Simulation summary

V₂W (P3̄m1), (101̄0) face, 11.0 Å film | v2-sregTM | E_vac − E_F: 4.05 eV
Ti₂Ta₂Zn (Fmmm), (001) face, 11.0 Å film | r²SCAN+SOC | E_vac − E_F: 4.99 eV